Within r²SCAN, Y5Ga3 (space group P63/mcm) is found to have a total magnetic moment per atom of 0.11 Bohr magnetons per atom. Ba$_7$Bi$_3$O$_2$ (space group I4/mmm) was studied in rev-vdW-DF2, where its total magnetic moment per atom equals 0.00 Bohr magnetons per atom. Within r2SCAN+rVV10, Ag$_3$Cs$_3$P$_2$ (space group R$\bar{3}$m) is found to have a total magnetic moment per atom of 0.00 Bohr magnetons per atom. Within r²SCAN, LaAl5 (space group P6/mmm) is found to have a total magnetic moment per atom of 0.00 Bohr magnetons per atom. Within r²SCAN, Ti3Sb (space group I4/mcm) (remark: the magnetic order is undecided) is found to have a total magnetic moment per atom of 0.00 Bohr magnetons per atom. Within rev-vdW-DF2, CaGa$_2$H$_2$ (space group P$\bar{3}$m1) is found to have a total magnetic moment per atom of 0.00 Bohr magnetons per atom. Within r²SCAN, Cu$_2$MgSSe$_3$Si (space group Cm) is found to have a total magnetic moment per atom of 0.00 Bohr magnetons per atom. Ir3Se8 (space group R-3) was studied in r²SCAN, where its total magnetic moment per atom equals 0.00 Bohr magnetons per atom. Within r²SCAN, Ba3Ga2O6 (space group I4/mmm) is found to have a total magnetic moment per atom of 0.00 Bohr magnetons per atom. Within r2SCAN+rVV10, AgSbTe (space group C2/m) is found to have a total magnetic moment per atom of 0.00 Bohr magnetons per atom. Within r2SCAN+rVV10, β-zinc diphosphide is found to have a total magnetic moment per atom of 0.00 Bohr magnetons per atom. Within PBEsol, CdSr$_4$Tl$_3$ (space group I4/mmm) is found to have a total magnetic moment per atom of 0.00 Bohr magnetons per atom. Within r²SCAN, O$_{25}$Ta$_9$V (space group I$\bar{4}$) is found to have a total magnetic moment per atom of 0.00 Bohr magnetons per atom. Within r2SCAN+rVV10, Ca$_2$SnO$_4$ (calcium orthostannate) (space group Pbam) is found to have a total magnetic moment per atom of 0.00 Bohr magnetons per atom. Within r2SCAN+rVV10, AgAl3Sb2Te2 (space group P-4m2) is found to have a total magnetic moment per atom of 0.00 Bohr magnetons per atom. AgPd$_5$Sc$_2$ (space group Pbam) was studied in r²SCAN, where its total magnetic moment per atom equals 0.00 Bohr magnetons per atom.